DFT results

| Formula | Space group | Case | Functional | Remark | Surface energy per unit area [J/m2] |
|---|---|---|---|---|---|
| CuTaO₃ | C2/m | (111) facet | r2SCAN meta-GGA | perhaps lowered by a distortion | 0.75 |
| BiAlTeO6 | P312 | (10-10) surface | r2SCAN meta-GGA | - | 1.06 |
| Rb₂PtC₂ | P3̄m1 | (213̄0) facet | r²SCAN+rVV10 | - | 0.45 |
| SrIn₂S₄ | Imma | (001) facet | r2SCAN meta-GGA | - | 0.18 |
| Sc₄InN₃ | P6₃/mmc | (101̄2) facet | r2SCAN meta-GGA | - | 1.66 |
| Mg4Pt2AlSi | P-6m2 | (0001) surface | r2SCAN meta-GGA | - | 0.90 |
| Ca₂RhZn₆ | R3̄m | (112̄0) facet | r2SCAN meta-GGA | - | 0.93 |
| AgCuHgSiSe₄ | I4̄ | (101) facet | r2SCAN meta-GGA | may be polar | 0.37 |
| Y₅AuTe₄ | I4/m | (310) facet | r²SCAN+rVV10 | - | 0.75 |
| CaPd₃As₂ | C2/m | (100) facet | r2SCAN meta-GGA | - | 0.98 |
| La₂NiSn₄ | Amm2 | (115) facet, non-spin-polarized | r2SCAN meta-GGA | - | 0.90 |
| GaAl₃N₄ | Cm | (010) facet | r2SCAN meta-GGA | - | 2.37 |
| Y₅Si₆ | Cmmm | (010) facet | r2SCAN meta-GGA | - | 1.11 |
| Zn2Ta2O7 | C2/m | (110) surface | r2SCAN meta-GGA | perhaps lowered by a distortion | 0.80 |
| Sr₂₄CeHf₅O₃₆ | P3̄ | (112̄0) facet | r2SCAN meta-GGA | - | 0.84 |
| Ca₂Ta₂O₇ | Fd3̄m | (110) facet | r2SCAN meta-GGA | may be polar | 1.69 |